compound, symmetry, case, theory, remark, density of states within about 0.4 eV of the Fermi energy [states/eV per atom]
auricupride (AuCu3), -, -, OFR2, -, 0.296
Ta3MoN2, No. 156, "phosphorus substituting for nitrogen (P_N) (next to 6 Ta), site fraction 1/8", r2SCAN, doubtful: the cell may not be fully relaxed, 0.540